| Compound | Symmetry | Case | Functional | Work function Φ [eV] |
|---|---|---|---|---|
| Al2Co | P-3m1 | (11-20) surface, 6.9 Å film | LDA | 4.33 |